BaAg2TiF8 (P2/m), neutral F vacancy (1-fold site), 36-atom cell, from the pure elements | HSE06 | formation enthalpy: 4.10 eV
tetragonal ZnIr₂Sc₃ (P4/mmm), neutral Ir_Zn, 24-atom cell, from the pure elements | HSE06 (remark: doubtful: it includes the strain energy of another functional's geometry) | formation enthalpy: -1.34 eV
trigonal ordered ZrSb₀.₅As₀.₂₅P₀.₂₅ (P3̄m1), neutral V_Zr (3-fold site), 32-atom cell, from the pure elements | MACE-MPA-0 (machine-learned potential) | formation enthalpy: 3.14 eV
NbMoN2 (Pmma), neutral Mo vacancy, 32-atom cell, from the pure elements | OFR2 (remark: doubtful: it includes the strain energy of another functional's geometry) | formation enthalpy: 1.45 eV
tetragonal Ga₈RhSc₂ (P4/mmm), neutral V_Sc, 33-atom cell, from the pure elements | r2SCAN | formation enthalpy: 2.50 eV
orthorhombic ordered In₀.₆₂₅Al₀.₃₇₅As (P222), neutral Al_In (site 4 of 4), 32-atom cell, from the pure elements | PET-MAD-S 1.6 (machine-learned potential) | formation enthalpy: -0.37 eV
rhombohedral YC₃O₆H₃ (R3m), neutral V_C, 26-atom cell, from the pure elements | HSE06 | formation enthalpy: 4.91 eV
orthorhombic Cs₂SeS₂ (Cmc2₁), neutral Csᵢ, 40-atom cell, from the pure elements | PBEsol+D3(BJ) (remark: doubtful: it includes the strain energy of another functional's geometry) | formation enthalpy: -0.17 eV
hexagonal Nb₂TiN₃ (P6̄m2), neutral V_Ti, 48-atom cell, from the pure elements | HSE06 (remark: doubtful: it includes the strain energy of another functional's geometry) | formation enthalpy: 3.09 eV
Ga2Al6As5Sb3 (Cm), neutral As interstitial, 48-atom cell, from the pure elements | vdW-DF3-opt1 (remark: doubtful: it includes the strain energy of another functional's geometry) | formation enthalpy: 2.52 eV
tetragonal In₃AgAs₂S₂ (P4̄m2), neutral V_S, 32-atom cell, from the pure elements | PBEsol | formation enthalpy: 2.08 eV
orthorhombic CuAg₆Au₅ (Immm), neutral V_Au (site 2 of 3), 36-atom cell, from the pure elements | PBEsol | formation enthalpy: 1.05 eV
orthorhombic ordered Mg₀.₂₅Cd₀.₂₅Zn₀.₅O (Pmm2), neutral V_Mg, 32-atom cell, from the pure elements | r²SCAN+D3(BJ)-ATM | formation enthalpy: 8.88 eV
monoclinic ordered Hf₀.₅Ti₀.₅MoN (Pm), neutral Ti_Hf, 24-atom cell, from the pure elements | SevenNet-0 (machine-learned potential) | formation enthalpy: -0.22 eV
hexagonal Al₃LuC₃ (P6₃/mmc), neutral V_Al (3-fold site), 56-atom cell, from the pure elements | r2SCAN | formation enthalpy: 5.50 eV
triclinic Pd₃Zr₂Te₁₀ (P1̄), neutral V_Te (site 1 of 5), 30-atom cell, from the pure elements | rev-vdW-DF2 (remark: doubtful: it includes the strain energy of another functional's geometry) | formation enthalpy: 1.45 eV